Calculated properties

## ordered Zr0.5Ti0.5Sn0.5Si0.5O4 (I-4m2, tetragonal)
SevenNet-0 (machine-learned potential) results
ΔEf: -2.5 eV per atom

## Al6As5P (Cm, monoclinic)
DFT-PBE results
aggregate compressional wave velocity VP: 6.039 km/s
shear sound speed (polycrystalline): 3.468 km/s
θD from elastic constants: 403.0 K

## Rb2MnTe2 (C2/c, monoclinic), Va(Mn)^{0}, 30-atom cell
DFT-PBEsol results
average outward relaxation of the first-neighbor shell around the defect: 0.235 Å
largest atomic shift in the host crystal: 0.406 Å

## In2GaTe4 (P3m1, trigonal), 2D sheet, 2 layers
DFT-r2SCAN results
remark: doubtful
electron work function: 4.0 eV

## ordered WSi1.5Ge0.5 (Amm2, orthorhombic), (010) surface plane, 4.6 Å film
PET-MAD-S 1.6 (machine-learned potential) results
surface energy per unit area: 2.1 J/m2

## wurtzite CdS (P63mc, hexagonal), Va(Cd)^{0}, 36-atom cell, S-rich
DFT-PBEsol results
E_f: 2.7 eV

## Ga5AlAs6 (R3, rhombohedral), As(Ga)^{0} (site 1 of 3), 24-atom cell
DFT-PBEsol results
calculated electronic gap between occupied and empty levels: 0.000 eV

## SnPtS4 (P2/m, monoclinic), 2D sheet, 2 layers
rev-vdW-DF2 results
E_vac − E_CBM: 5.1 eV